Compound & Space group & Method & Remark & Result \\
\hline
RbK5P2 & P3m1 & r²SCAN & doubtful & hole conductivity effective mass (directional harmonic mean) 1.787 m_0 \\
InGaB3As5 & Cm & r²SCAN & - & hole conductivity effective mass (directional harmonic mean) 0.262 m_0; highest Gamma-point phonon wavenumber of the calculated cell 606.5 cm⁻¹; energy of mixing ΔE_mix (reference states: InGa4As5 and InB4As5, both in space group Imm2) 65.36 meV atom⁻¹ \\
Sc2InAl2N5 & R-3m & r²SCAN & - & hole conductivity effective mass (directional harmonic mean) 0.634 m_0 \\
La3AsO6 & R-3 & r²SCAN+D3(BJ)-ATM & - & hole conductivity effective mass (directional harmonic mean) 2.632 m_0; highest Gamma-point phonon wavenumber of the calculated cell 492.6 cm⁻¹ \\
Sr3Al2O6 & I4/mmm & LAK & - & hole conductivity effective mass (directional harmonic mean) 1.104 m_0 \\
LaY3In4O12 & Pm & HSE06 & - & hole conductivity effective mass (directional harmonic mean) 1.049 m_0; energy of mixing ΔE_mix (reference states: LaInO3 and YInO3, both in space group Pnma) 6.192 meV atom⁻¹ \\
Sr2CaSbCl3 & P4/mmm & PBEsol+D3 & - & hole conductivity effective mass (directional harmonic mean) 0.294 m_0; Hill-averaged shear modulus G_H 19.91 GPa; VRH Young's modulus 49.65 GPa; elastic constant C11 78.35 GPa; elastic constant C12 6.05 GPa; elastic constant C13 7.51 GPa \\
PdPtTe2O6 & P-1 & r²SCAN+rVV10 & - & hole conductivity effective mass (directional harmonic mean) 1.537 m_0; highest Gamma-point phonon wavenumber of the calculated cell 713.2 cm⁻¹; energy of mixing ΔE_mix (reference states: PdTeO3 and PtTeO3, both in space group P21/m) -1.942 meV atom⁻¹ \\
Rb2HfBr6 & I4/m & TASK & doubtful & hole conductivity effective mass (directional harmonic mean) 1.774 m_0 \\
In2AlP2As & I-4m2 & PBEsol & - & hole conductivity effective mass (directional harmonic mean) 0.158 m_0; Hill-averaged shear modulus G_H 33.54 GPa; VRH Young's modulus 86.60 GPa; elastic constant C11 122.8 GPa; elastic constant C12 32.14 GPa \\
In2PSb & Pmc2_1 & MVS & - & hole conductivity effective mass (directional harmonic mean) 0.245 m_0 \\
LiNbTeO6 & R3 & r²SCAN & - & hole conductivity effective mass (directional harmonic mean) 2.808 m_0 \\